Calculated properties

With r²SCAN, we obtain for the PtPd<sub>3</sub>Te<sub>8</sub>(10-10) surface (P-3m1, No. 164) (10.5 Å film) a calculated bandgap of 0.00 eV.